Computed values

crystal & case & method & remark & zero-point correction to the forward barrier (with hydrogen) [eV] & zero-point correction to the forward barrier (with deuterium) [eV] & zero-point correction to the reverse barrier (with hydrogen) [eV] & zero-point correction to the reverse barrier (with deuterium) [eV] & zero-point correction to the reaction energy (with hydrogen) [eV] & zero-point correction to the reaction energy (with deuterium) [eV] \\
\hline
near-interface oxygen vacancy in the a-Al$_{2}$O$_{3}$/ZnO(11$\bar{2}$0) stack & 3.8 Å into the ZnO from interface 1, total charge +1, reaction: H in the O vacancy → the vacancy + H on a nearby anion & r²SCAN & one path at one site in one model; the products have a lower arrangement; only H's modes are counted; not checked against measurements & -0.021 & -0.015 & -0.184 & -0.130 & 0.163 & 0.116 \\
oxygen vacancy near the a-HfO$_{2}$/a-In$_{3}$GaZn$_{2}$O$_{8}$ interface & 2.0 Å into the amorphous In3GaZn2O8 from interface 2, total charge +1, reaction: H in the O vacancy → the vacancy + H on a nearby anion & r²SCAN & one path at one site in one model; may include a change elsewhere in the stack; an end point may not be fully relaxed; only H's modes are counted; not checked against measurements & -0.061 & -0.043 & -0.184 & -0.130 & 0.123 & 0.087 \\
oxygen vacancy near the a-HfO$_{2}$/a-InGa$_{3}$Zn$_{2}$O$_{8}$ interface & 1.0 Å into the amorphous HfO2 from interface 1, total charge 0, reaction: the O vacancy + H2 → 2 H on its cations & r²SCAN & one path at one site in one model; the H2 is bound to the site; the reactants have a lower arrangement; only H's modes are counted; not checked against measurements & -0.070 & -0.050 & -0.024 & -0.017 & -0.046 & -0.032 \\
Si(001)/Si$_{2}$N$_{2}$O interface & Si dangling bond (backed by three Si, a centre of the Pb family) near the interface, 0.8 Å into the Si from interface 1, total charge 0, reaction: Si-H → H in one of that atom's back bonds & r²SCAN & one path at one site in one model; the products have a lower arrangement; only H's modes are counted, with one too many at the saddle; the same calculation in HSE06 missed its lab check & -0.047 & -0.033 & -0.003 & -0.002 & -0.043 & -0.031 \\